Calculated properties

The (111) surface of MnFeAl12 in Amm2 was studied in RPBE (remark: on the first side of (111), next to Al), where its RPBE energy of N2 fragments coadsorbed on neighboring sites equals -1.26 eV.

The (110) surface plane of L21 Ni2ZrIn was studied in RPBE (remark: on (110), next to In, Ni and Zr), where its RPBE energy of N2 fragments coadsorbed on neighboring sites equals -0.31 eV.

Within RPBE, the (100) surface plane of antiperovskite Ca3TlN (remark: on the Ca2N side of (100), next to Ca, N and Tl) is found to have a RPBE energy of N2 fragments coadsorbed on neighboring sites of 0.06 eV.

Within RPBE, the (113) surface plane of Sc2NiGa8 in P4/mmm (remark: on (113), next to Ga and Sc) is found to have a RPBE energy of N2 fragments coadsorbed on neighboring sites of 0.14 eV.

The (111) surface plane of Pd7Cd4Ga6 in Im-3m was studied in RPBE (remark: on the Pd6Cd4Ga3 side of (111), next to Cd, Ga and Pd), where its RPBE energy of N2 fragments coadsorbed on neighboring sites equals 2.19 eV.

Within RPBE, the (101) surface plane of TmPtGa in Pnma (remark: on (101), next to Ga, Pt and Tm) is found to have a RPBE energy of N2 fragments coadsorbed on neighboring sites of 0.06 eV.

Within RPBE, the (103) surface of YFe2B2 in I4/mmm (remark: on (103), next to B, Fe and Y) is found to have a RPBE energy of N2 fragments coadsorbed on neighboring sites of -2.24 eV.

The (001) surface plane of Mn5GeB2 in I4/mcm was studied in RPBE (remark: on (001), next to Ge and Mn), where its RPBE energy of N2 fragments coadsorbed on neighboring sites equals -0.80 eV.

Within RPBE, the (110) surface plane of B2 NdZn (remark: on (110), next to Nd and Zn) is found to have a RPBE energy of N2 fragments coadsorbed on neighboring sites of -1.86 eV.

The (10-14) surface plane of Ti2CN in R-3m was studied in RPBE (remark: on (10−14), next to C and Ti), where its RPBE energy of N2 fragments coadsorbed on neighboring sites equals 0.87 eV.